DFT results

compound & space group & theory & V/N [A^3/atom] \\
\hline
tetragonal pentatungsten trisilicide (W5Si3) & I4/mcm & DFT (r2SCAN) & 14.3 \\
monoclinic Pb3Bi2O3 & P2_1/m & rev-vdW-DF2 & 25.4 \\
orthorhombic TiBi2 & Fddd & DFT (r2SCAN) & 24.3 \\
BaPbO2 & C2/c & DFT (r2SCAN) & 20.0 \\